DFT results

As4 Ni8 Ti1 Zr1 [Cmmm]
functional: PBE
remark: doubtful: it includes the strain energy of another functional's geometry
ZrNi4As2–TiNi4As2 mixing energy (P42/mnm endmembers as reference): -1.750 meV atom⁻¹